Li1 O8 Sc1 W2 (C2/c) / HSE / computed Eg: 4.91 eV
Am1 F7 K3 (Cm) / HSE / computed Eg: 3.53 eV
SrCd(SO4)2 (P-3) / HSE / computed Eg: 6.36 eV
Cr1 Mo1 S4 (P-6m2) / HSE / computed Eg: 0.13 eV
K1 Mo2 N4 Rb1 (I-4) / r²SCAN / computed Eg: 0.00 eV
Ca2 Ga4 Ir1 Pd3 (P-4m2) / r²SCAN / computed Eg: 0.00 eV
Ce2 K3 Pu1 Se6 (C2/m) / HSE / computed Eg: 2.41 eV
Ba4 O12 Ta2 Ti1 Zn1 (I41/amd) / HSE / computed Eg: 3.76 eV
N6 Na3 Np1 U2 (C2/m) / HSE / computed Eg: 1.41 eV
Hf1 O7 Ru1 Sr3 (I4mm) / r²SCAN / computed Eg: 0.00 eV
Nb1 Sn1 Y1 (P4/nmm) / r²SCAN / computed Eg: 0.00 eV
Co3 La4 Mn1 O12 (P-1) / r²SCAN+U / computed Eg: 0.47 eV
Rb2NaIrBr6 (P-3m1) / HSE / computed Eg: 3.05 eV
Cr4 Ge1 N2 Sn1 (P-6m2) / r²SCAN / computed Eg: 0.00 eV
C7H13CoN6 (P21/m) / r²SCAN+rVV10 / computed Eg: 3.96 eV
F4 Hg2 O2 Tc1 (C2/m) / r²SCAN+rVV10 / computed Eg: 1.25 eV